Computed values

[r2SCAN+rVV10] HfZrS2Te2 [P2/m], 2D form, 1L nanosheet: cleaving energy = 0.30 J/m^2
[PBEsol] Tl2VF6 [Fm-3m], F(i)^{0} defect, 36-atom cell, chemical potentials of the pure elements: E_form = 0.19 eV
[rev-vdW-DF2] GaIn3N3As [Pm]: spectral reflectance at 589 nm = 27.45 %, real part of the complex refractive index at 589 nm = 3.091, imaginary refractive index (589 nm) = 0.552, real part of the complex refractive index at 193 nm = 1.878, imaginary refractive index (193 nm) = 1.802
[OFR2] Sr2TiRuO6 [P4/mmm]: density of electronic states g(E) within roughly 0.4 eV on either side of the Fermi level = 0.367 states/eV per atom
[LDA] cubic AlP, Se(Al) defect, 1/27 substitution (remark: doubtful): total magnetic moment per cell = 0.250 μ_B, maximum site-projected spin moment = 0.035 μ_B
[MS2] HfZrTi4N6 [Cm] (remark: doubtful: it includes the strain energy of another functional's geometry): E_form = -1.81 eV per atom
[PET-OMAD-S (machine-learned potential)] La2GaTe [Cmcm], Cd(Ga) defect, 1/8 substitution: energy of substitution = 0.68 eV
[PBEsol] ScZr3Rh12 [P4/mmm], neutral Zr-on-Rh antisite (site 4 of 5), 32-atom cell: density of electronic states g(E) within roughly 0.4 eV on either side of the Fermi level = 0.820 states/eV per atom
[SevenNet-l3i5 (machine-learned potential)] Cr4Co3IrC2 [Cm]: cell volume per atom = 10.6 Å^3/atom
[r2SCAN] BaIr2Ga3 [Cmcm], In(Ga) defect (6-fold site), 1/12 substitution: density of electronic states g(E) within roughly 0.4 eV on either side of the Fermi level = 0.406 states/eV per atom
[HISS] HfZr2Ru3(10-10) [P-3m1], 3.9 Å thick film: computed electronic band gap = 0.00 eV
[r2SCAN] Y3Sc2AlN6(010) [C2/m], 9.8 Å thick film: nearest-neighbor distance averaged over all atoms = 2.084 Å, z_max − z_min of the slab's atomic positions = 8.485 Å, min. internuclear distance = 1.877 Å
[r2SCAN] In4Al2P3As3 [R3]: electron band mass = 0.11 m0
[r2SCAN] RhNbSe2Te2 [Pm], S(Se) defect (next to 2 Nb and 1 Rh), 1/8 substitution: density of electronic states g(E) within roughly 0.4 eV on either side of the Fermi level = 0.213 states/eV per atom
[LDA] CdSe(001) [P4_2/mnm], 10.8 Å thick film (remark: doubtful: it includes the strain energy of another functional's geometry): surface energy γ = 0.42 J/m^2
[rev-vdW-DF2] anti-CdI2-type CTa2(11-20), 7.7 Å thick film: vacuum work function = 3.89 eV
[r2SCAN] La5Ni2Al [Fmmm], Fe(Ni) defect, 1/8 substitution (remark: doubtful: a missing or small moment may come from starting with too little spin, or none): energy of substitution = 1.48 eV
[PBEsol] Ru2IrRhCo [C2/c]: density = 14.29 g/cc, nearest-neighbor distance averaged over all atoms = 2.532 Å, cell parameter a = 4.560 Å, b-axis lattice constant = 13.15 Å, c-axis length = 4.560 Å, conventional unit cell angle β = 109.0 degrees
[HSE06] Ba2SrPbSe4 [P2/m], V(Se)^{0} defect (next to 3 Ba, 1 Pb and 2 Sr), 32-site supercell: computed widest gap in the density of states around EF = 1.509 eV, computed highest occupied to lowest unoccupied eigenvalue gap = 0.969 eV
[HSE06] Y5Te, (110) surface slab, ca. 13 Å thick, outermost yttrium exchanged for lanthanum: density of electronic states g(E) within roughly 0.2 eV on either side of the Fermi level = 1.033 states/eV per atom
[PBEsol] Pd7Ag2, (10-11) film, about 11 Å thick ({311} on the underlying cubic axes), with Cd for the outermost Ag: density of electronic states g(E) within roughly 0.2 eV on either side of the Fermi level = 1.355 states/eV per atom
[HSE12s] hexagonal TiB2(10-11), 8.1 Å thick film: density of electronic states g(E) within roughly 0.2 eV on either side of the Fermi level = 0.150 states/eV per atom
[HSE06] La6Co2N [C2/m]: computed electronic band gap = 0.00 eV
[r2SCAN] Hf2PdCu2 [P4/mbm], Ni(Pd) defect, 1/6 substitution: energy of substitution = 1.06 eV